Simulation summary

| formula | space group | system | functional | remark | electron effective mass [electron masses] |
|---|---|---|---|---|---|
| BaPbLaPO$_{6}$ | F-43m | - | RPBE | doubtful | 0.49 |
| W$_{2}$MoS$_{5}$Se | Cm | 2D sheet, 2L | DFT (LDA) | - | 0.39 |
| Al$_{2}$In$_{2}$P$_{2}$AsSb | Pmm2 | - | DFT (LDA) | - | 0.10 |
| Hf2SSe3 | Pm | - | r²SCAN+D3(BJ) | - | 0.50 |
| Al6As2PSb3 | P31m | - | DFT (r2SCAN) | - | 0.15 |
| 3R-WS2 | R3m | sheet, 3 layers | PBE+D3(BJ) | - | 0.64 |
| ScAlO3 | R3c | - | DFT (PBEsol) | doubtful | 2.74 |
| GaYO$_{3}$ | R-3c | - | DFT (PBE) | - | 0.49 |
| Sr$_{2}$TiHfO$_{6}$ | I4/m | - | DFT (PBEsol) | doubtful | 0.78 |
| YNbO4 | P2/c | - | DFT (PBE) | - | 1.98 |
| Zn$_{6}$Se$_{2}$STe$_{3}$ | P31m | - | vdW-DF-cx | doubtful: the gap is so narrow that the bands may be inverted | 0.08 |
| Cd$_{2}$AsPSe$_{6}$ | R3 | - | rVV10 | - | 0.15 |
| NaBiZrTiO$_{6}$ | Cm | - | DFT (PBE) | doubtful | 2.36 |
| YSc2AlN4 | Pmmm | - | DFT (PBE) | doubtful: the gap is so narrow that the bands may be inverted | 0.27 |
| MoSeTe | P63mc | - | WC | - | 0.48 |
| Ca$_{2}$TiSnO$_{6}$ | I4/m | - | LDA+U | - | 0.59 |